Calculated properties

1. bare monoclinic HfO2(-111), Si atom (bonded to H and 3 N, and to O of the surface) of intact adsorbed SiH(NMe2)3, coverage 0.76 per nm²: r²SCAN+rVV10 d(Si–H) 1.57 Å, min. Si-N bond distance 1.75 Å, longest Si–N bond 1.91 Å, length of the Si-O bond to the substrate 1.76 Å, Δz above the uppermost heavy atom of the adsorbate-free surface 1.2 Å